{"compound": "a-HfSiO4/crystalline Hf3ZrN4 interface, with 2 O/nm² at the interface", "method": "DFT-r2SCAN", "remark": "a learned potential made the glass; this method failed its lab check", "metal gate effective work function [eV]": 4.075}